First-principles data

Within DFT-PBEsol, Fr2NiCl6 (Fm-3m) is found to have a me* of 1.31 m0.
Within DFT (r2SCAN), YAgSn2S4 (P2/m) (remark: doubtful) is found to have a me* of 0.37 m0.
Within DFT-PBEsol, Na2TaNbSe3Te (Cm) (remark: doubtful) is found to have a me* of 0.49 m0.
Within DFT (r2SCAN), an isolated sheet of Sn3GeSSe7 (Cm) (1 layer) (remark: doubtful) is found to have a me* of 0.35 m0.
Within vdW-DF-cx, LaPtI (P-3m1) is found to have a me* of 1.39 m0.
Ba4LiCu2AgAs4 (Cm) was studied in DFT (r2SCAN), where its me* equals 0.20 m0.
Within DFT-PBEsol, Mg2TeS (Cm) is found to have a me* of 0.24 m0.
SrBiSe2F (P4/nmm) was studied in HISS, where its me* equals 0.15 m0.
Ga4Al2AsSb5 (C2) was studied in DFT-PBEsol, where its me* equals 0.03 m0.
In2Ga4Te3S3 (Cm) was studied in vdW-DF-cx, where its me* equals 0.25 m0.
Within DFT (r2SCAN), Na3LiAu4Br8 (R-3m) is found to have a me* of 0.44 m0.
Within DFT (r2SCAN), K2PbSn2Se4 (C2/m) is found to have a me* of 0.29 m0.
Ca3SeC3 (P-6m2) was studied in DFT (r2SCAN), where its me* equals 1.20 m0.
Ru2OsP12 (P1) was studied in DFT-PBEsol, where its me* equals 0.48 m0.
Within DFT (r2SCAN), K2SnI6 (P21/c) is found to have a me* of 0.69 m0.
Within DFT (LDA), an isolated sheet of Re2S3Se (P-1) (2 layers) is found to have a me* of 0.71 m0.
HfSnO4 (I4_1/amd) was studied in DFT-PBEsol, where its me* equals 0.35 m0.
Li2MgZrSe3S (Pm) was studied in DFT-PBEsol, where its me* equals 0.31 m0.
Within WC, Na3Ba3AsSb2 (P-62m) is found to have a me* of 0.17 m0.
Cr2Ag2SbS6 (C2/m) was studied in DFT (r2SCAN), where its me* equals 0.54 m0.
YTaN2O (Pmc2_1) was studied in HSE12+SOC (remark: doubtful), where its me* equals 1.02 m0.
Mn2GeI6 (P-31m) was studied in LDA (VWN) (remark: not the ground state; doubtful), where its me* equals 2.90 m0.
Mg4In2AsPN8 (Pm) was studied in DFT-PBEsol, where its me* equals 0.24 m0.
BaYCuSe3 (P2_1/m) was studied in DFT-PBEsol, where its me* equals 0.47 m0.